Calculated properties

formula  symmetry  theory  remark  result
BaPbTi₂O₆  P4mm  MS2  doubtful  hole mass (harmonic mean over directions) 0.854 m_e
Pb₂HfTiO₆  I4/m  PBEsol  -  lattice constant a 5.638 Å; lattice constant c 8.076 Å; density 9.533 g/cm³; mean distance to the nearest neighbour 2.110 Å